Calculated properties

Compound; Case; Theory; Remark; Result
aqueous cleavage of the Ge-Si bond of Ge(OH)2-Si on an edge of a ten-atom cage cut from silicon and capped with H, as on a (100) face, with Si elsewhere (a cluster model of SiGe) by water; neat H₂O, direct path not via an adduct, 3 added explicit H₂O; LC-ωPBE-D3(BJ)/SMD//B3LYP-D4; "this method missed its lab check; the change with temperature is unreliable; rough, as its top isn't a saddle; ωB97M-V's barriers for Ge and SiGe are far above those from measured etch rates"; "log10 of the Eyring rate constant per bond (s⁻¹) in pure water at 80 °C -10.8; log10 of the Eyring rate constant per bond (s⁻¹) in pure water at 160 °C -8.2"
neutral aqueous hydrolysis of Si(OH)3–N(CH3)SiH3 (a cluster mimicking SiCN) at the Si–N bond; pure water, 3 explicit water molecules added, via the associative pathway; PBE0-D3(BJ)/SMD//B3LYP-D4; "this method missed its lab check; the change with temperature is unreliable; ωB97M-V's Si-N barriers are far below those from measured etch rates"; "log10 of the Eyring rate constant per bond (s⁻¹) in pure water at 80 °C -0.2; log10 of the Eyring rate constant per bond (s⁻¹) in pure water at 160 °C 0.6"
aqueous cleavage of the Si-P bond of SiH2(OH)-PH2 (a cluster model of phosphorus-doped silicon) by HF with H3O⁺; with 3 extra water molecules treated explicitly, 1 mol L⁻¹ preassembled etchant, via an associative pathway; ωB97M-V/C-PCM//B3LYP-D4; "this method missed its lab check; the change with temperature is unreliable"; log10(k_Eyring/s⁻¹) per bond at 80 °C with 1 mol/L pre-associated etchant 3.1
H2O2-induced oxidation in water of the Si–Ge linkage in a SiH2(GeH3)–GeH3 cluster representing SiGe; c(etchant) = 1 mol dm⁻³, one-step oxidation, no extra explicit water molecules; DLPNO-CCSD(T)/CBS//B3LYP-D4 plus ωB97M-V/SMD solvation; "this method missed its lab check; the change with temperature is unreliable; another saddle is lower in this method; ωB97M-V's barriers for Ge and SiGe are far above those from measured etch rates"; decadic logarithm of the Eyring–Polanyi rate per bond in s⁻¹ at 80 °C with etchant at 1 mol dm⁻³ -14.0
Si-Cl bond cleavage in Si(SiH3)3-Cl (cluster model of halogen-etched Si) by aqueous OH⁻; 4 additional explicit water molecules, 1 M etchant, associative mechanism; ωB97M-V/C-PCM//B3LYP-D4; "this method missed its lab check; the change with temperature is unreliable; rough, as its top isn't a saddle"; decadic logarithm of the Eyring–Polanyi rate per bond in s⁻¹ at 80 °C with etchant at 1 mol dm⁻³ 6.9
Si–N bond cleavage by aqueous H2F3⁻ in the silicon nitride cluster model Si(OH)2F-NHSiH3; 3 additional explicit water molecules, 1 M etchant, associative mechanism; r2SCAN-D4/SMD//B3LYP-D4; "this method missed its lab check; the change with temperature is unreliable; ωB97M-V's Si-N barriers are far below those from measured etch rates"; decadic logarithm of the Eyring–Polanyi rate per bond in s⁻¹ at 80 °C with etchant at 1 mol dm⁻³ 6.0
cleavage of the Ti–N bond in TiF3-NH2 by HO2⁻ in aqueous solution, the O-O bond of the attacking HO2⁻ staying whole, TiF3-NH2 modelling oxidized Ti nitride surfaces; 3 additional explicit water molecules, 1 M etchant, pathway in which the metal first binds the incoming group; r2SCAN-D4/SMD//B3LYP-D4; "this method missed its lab check; the change with temperature is unreliable; the metal has fewer neighbors than in many solids, so may react far more easily than its film; the metal may hold too few waters; ωB97M-V's barriers on metals are below measured ones"; decadic logarithm of the Eyring–Polanyi rate per bond in s⁻¹ at 80 °C with etchant at 1 mol dm⁻³ 8.2
the aqueous cleavage of the Ge-Ge bond of Ge(GeH3)(OH)2-GeH3 (a cluster model of germanium) by HF; 6 further explicit waters, etchant at 1 mol/L, associative path; ωB97M-V/C-PCM//B3LYP-D4; "this method missed its lab check; the change with temperature is unreliable; ωB97M-V's barriers for Ge and SiGe are far above those from measured etch rates"; decadic logarithm of the Eyring–Polanyi rate per bond in s⁻¹ at 80 °C with etchant at 1 mol dm⁻³ -8.3
aqueous cleavage of the Si-N bond of Si(OSi(OH)3)(OH)2-NHSiH3 (a cluster model of nitride with silica on it) by water (helped by NH3); 3 additional explicit water molecules, 1 M etchant, associative mechanism; LC-ωPBE-D3(BJ)/SMD//B3LYP-D4; "this method missed its lab check; the change with temperature is unreliable; ωB97M-V's Si-N barriers are far below those from measured etch rates"; decadic logarithm of the Eyring–Polanyi rate per bond in s⁻¹ at 80 °C with etchant at 1 mol dm⁻³ 2.5
aqueous cleavage of the Si-P bond of SiF3-PH2 (a cluster model of phosphorus-doped silicon) by HF; 3 additional explicit water molecules, 1 M etchant, associative mechanism; LC-ωPBE-D3(BJ)/SMD//B3LYP-D4; "this method missed its lab check; the change with temperature is unreliable"; decadic logarithm of the Eyring–Polanyi rate per bond in s⁻¹ at 80 °C with etchant at 1 mol dm⁻³ 5.9
aqueous-phase hydrolysis of the In-As linkage by H3O⁺ in the In(OH)2(H2O)-AsH2 cluster representing InAs; 1 M etchant, no further explicit water, hydrolysis; ωB97M-V/C-PCM//B3LYP-D4; "this method missed its lab check; the change with temperature is unreliable; the metal has fewer neighbors than in many solids, so may react far more easily than its film; the metal may hold too few waters; with so few waters the barrier may be far off; ωB97M-V's barriers on metals are below measured ones"; "decadic logarithm of the Eyring–Polanyi rate per bond in s⁻¹ at 80 °C with etchant at 1 mol dm⁻³ -8.8; decadic logarithm of the Eyring–Polanyi rate per bond in s⁻¹ at 160 °C with etchant at 1 mol dm⁻³ -5.1"
the aqueous cleavage of the Si-B bond of SiH2(OH)-BH3⁻ (a cluster model of boron-doped silicon) by OH⁻ with N(CH3)4⁺; 3 further explicit waters, etchant at 1 mol/L, its parts already together, direct path with no adduct; PBE0-D3(BJ)/SMD//B3LYP-D4; "this method missed its lab check; the change with temperature is unreliable"; log10(k_Eyring/s⁻¹) per bond at 80 °C with 1 mol/L pre-associated etchant -8.4
the aqueous cleavage of the Si-H bond of SiH(GeH3)(OH)-H (a cluster model of SiGe) by water; 3 further explicit waters, in pure water, associative path; LC-ωPBE-D3(BJ)/SMD//B3LYP-D4; "this method missed its lab check; the change with temperature is unreliable"; "log10 of the Eyring rate constant per bond (s⁻¹) in pure water at 80 °C -4.7; log10 of the Eyring rate constant per bond (s⁻¹) in pure water at 160 °C -3.0"
the aqueous cleavage of the Ge-O bond of Ge(GeH3)2(OH)-OGeH3 (a cluster model of germanium's native oxide) by H2O2 (keeping its O-O bond); 3 further explicit waters, etchant at 1 mol/L, associative path; ωB97M-V/C-PCM//B3LYP-D4; "this method missed its lab check; the change with temperature is unreliable"; decadic logarithm of the Eyring–Polanyi rate per bond in s⁻¹ at 80 °C with etchant at 1 mol dm⁻³ -3.2
the aqueous cleavage of the Ge-N bond of GeF3-NH2 (a cluster model of the oxidised surface of a nitride of Ge) by H3PO4; 3 further explicit waters, etchant at 1 mol/L, associative path; PBE0-D3(BJ)/SMD//B3LYP-D4; "this method missed its lab check; the change with temperature is unreliable"; "decadic logarithm of the Eyring–Polanyi rate per bond in s⁻¹ at 80 °C with etchant at 1 mol dm⁻³ -0.4; decadic logarithm of the Eyring–Polanyi rate per bond in s⁻¹ at 160 °C with etchant at 1 mol dm⁻³ 2.1"
the aqueous cleavage of the Si-Si bond of SiH(SiH3)(OH)-SiH3 (a cluster model of silicon) by F⁻ with NH4⁺; 3 further explicit waters, etchant at 1 mol/L, its parts already together, associative path; ωB97M-V/C-PCM//B3LYP-D4; "this method missed its lab check; the change with temperature is unreliable"; log10(k_Eyring/s⁻¹) per bond at 80 °C with 1 mol/L pre-associated etchant 3.0
Si-Br bond scission by HF in the halogen-etched Si model cluster SiH2(SiH3)-Br in water; 3 additional explicit water molecules, 1 M etchant, associative mechanism; PBE0-D3(BJ)/SMD//B3LYP-D4; "this method missed its lab check; the change with temperature is unreliable; rough, as its top isn't a saddle"; decadic logarithm of the Eyring–Polanyi rate per bond in s⁻¹ at 80 °C with etchant at 1 mol dm⁻³ 7.0
reaction of the F⁻ anion with SiF3–OSi(OH)3 (model compound for SiO2) that cleaves the Si–O linkage in water; etchant at 1 mol/L, no additional explicit waters, associative path; ωB97M-V/C-PCM//B3LYP-D4; "this method missed its lab check; the change with temperature is unreliable; rough, as its top isn't a saddle; with so few waters the barrier may be far off"; decadic logarithm of the Eyring–Polanyi rate per bond in s⁻¹ at 80 °C with etchant at 1 mol dm⁻³ -11.5
F⁻-mediated scission of the Si-Si σ bond in SiH3-SiH3 in water (cluster model of silicon); 4 additional explicit water molecules, 1 M etchant, associative mechanism; PBE0-D3(BJ)/SMD//B3LYP-D4; "this method missed its lab check; the change with temperature is unreliable; rough, as its top isn't a saddle"; decadic logarithm of the Eyring–Polanyi rate per bond in s⁻¹ at 80 °C with etchant at 1 mol dm⁻³ -1.9
aqueous-phase hydrolysis of the Al-P linkage by H3O⁺ in the AlCl2(H2O)-PH2 cluster representing AlP; 3 extra explicit H2O, [etchant] = 1 M, hydrolysis pathway; LC-ωPBE-D3(BJ)/SMD//B3LYP-D4; "this method missed its lab check; the change with temperature is unreliable; the metal has fewer neighbors than in many solids, so may react far more easily than its film; the metal may hold too few waters; ωB97M-V's barriers on metals are below measured ones"; "decadic logarithm of the Eyring–Polanyi rate per bond in s⁻¹ at 80 °C with etchant at 1 mol dm⁻³ 6.0; decadic logarithm of the Eyring–Polanyi rate per bond in s⁻¹ at 160 °C with etchant at 1 mol dm⁻³ 5.3"
reaction of the F⁻ anion with Sn(OH)3–OSn(OH)3 (model compound for SnO2) that cleaves the Sn–O linkage in water; 6 additional explicit water molecules, 1 M etchant, pathway in which the metal first binds the incoming group; PBE0-D3(BJ)/SMD//B3LYP-D4; "this method missed its lab check; the change with temperature is unreliable; rough, as its top isn't a saddle; the metal has fewer neighbors than in many solids, so may react far more easily than its film; the metal may hold too few waters; ωB97M-V's barriers on metals are below measured ones; forms with a further bridge, which can be much lower, were left out"; decadic logarithm of the Eyring–Polanyi rate per bond in s⁻¹ at 80 °C with etchant at 1 mol dm⁻³ 6.7
aqueous cleavage of the Sn-O bond of Sn(CH3)(OH)2-OSn(OH)2CH3 (a cluster model of a tin-oxo resist) by HF with H3O⁺; 3 additional explicit water molecules, 1 M preassociated etchant, incoming ligand binds to the metal first; ωB97M-V/C-PCM//B3LYP-D4; "this method missed its lab check; the change with temperature is unreliable; the metal has fewer neighbors than in many solids, so may react far more easily than its film; the metal may hold too few waters; ωB97M-V's barriers on metals are below measured ones; forms with a further bridge, which can be much lower, were left out"; log10(k_Eyring/s⁻¹) per bond at 80 °C with 1 mol/L pre-associated etchant 7.5
aqueous HF + H3PO4 etch step that breaks the Si-O bond of the SiO2 model cluster Si(OH)F2-OSiH3; with 3 extra water molecules treated explicitly, 1 mol L⁻¹ preassembled etchant, via an associative pathway; ωB97M-V/C-PCM//B3LYP-D4; this method missed its lab check; log10(k_Eyring/s⁻¹) per bond at 25 °C with 1 mol/L pre-associated etchant 2.8
the aqueous cleavage of the Si-N bond of Si(NH2)3-NH2 (a cluster model of silicon nitride) by OH⁻; 1 further explicit water, etchant at 1 mol/L, associative path; PBE0-D3(BJ)/SMD//B3LYP-D4; "this method missed its lab check; the change with temperature is unreliable; with so few waters the barrier may be far off; ωB97M-V's Si-N barriers are far below those from measured etch rates"; decadic logarithm of the Eyring–Polanyi rate per bond in s⁻¹ at 80 °C with etchant at 1 mol dm⁻³ 1.6